First-principles data

Q: What does r2SCAN+rVV10 give for TlPb2Br5 (thallium dilead pentabromide) (space group I4/mcm, No. 140)?
A: The volume per atom is 31 A^3/atom.

Q: What does r2SCAN+rVV10 give for C14H10S5 (space group P-1, No. 2)?
A: The mean Bader basin volume V_Bader of C is 10.1 Å^3, the mean Bader basin volume V_Bader of H is 6.6 Å^3 and the mean Bader basin volume V_Bader of S is 25.9 Å^3.

Task: estimate the r2SCAN meta-GGA result for Hf5Al (space group Cmmm, No. 65).
Answer: volume-normalised absorption cross-section of a small spherical particle in water over 400–700 nm 16 μm²/μm³ and volume-normalised absorption cross-section of a small spherical particle in water over 700–1350 nm 4.1 μm²/μm³

Q: What does r2SCAN shifted to the HSE06 gap give for Nd4Cu2O7 (space group C2/m, No. 12) (remark: 4f levels left out)?
A: The E_onset (direct absorption, α = 1/μm) is 3.55 eV, the calculated energy difference ΔE (absorption onset minus band gap) is 0.34 eV, the E_onset (direct absorption, α = 10/μm) is 3.91 eV, the coefficient of direct absorption for 589 nm light is 0.00 per μm and the photovoltaic efficiency limit of a 0.5 μm film from direct optical transitions is 0.8 %.